Simulation summary

TaW2Mo (C2/m) by DFT-r2SCAN => energy of formation -0.11 eV per atom
NaPtGa2 (Pnma) by r2SCAN+rVV10 => energy of formation -0.50 eV per atom
NiBe16Si16As32 (P1) by DFT-r2SCAN => energy of formation -0.27 eV per atom
HgVO3 (P-1) by r2SCAN+rVV10 => energy of formation -1.91 eV per atom
Ni2In2Ge (P-3m1) by DFT-r2SCAN => energy of formation -0.16 eV per atom
NaGeO(OH)3 (R-3) by r2SCAN+rVV10 => energy of formation -1.51 eV per atom
TaSeCl (P21/m) by vdW-DF-cx => energy of formation -1.06 eV per atom
Ac4O3I4 (Pmm2) by rev-vdW-DF2 => energy of formation -2.55 eV per atom
MgCdSiS4 (I-4) by r2SCAN+rVV10 => energy of formation -1.01 eV per atom
La7GaN4 (P4/mmm) by DFT-r2SCAN => energy of formation -1.13 eV per atom
CsRh4Ge3 (P4/nmm) by r2SCAN+rVV10 => energy of formation -0.42 eV per atom
ε-W2C by DFT-r2SCAN => energy of formation 0.01 eV per atom [experiment: W2C (phase not stated): formation enthalpy = -6.3 kcal/mol (298 K, combustion calorimetry)]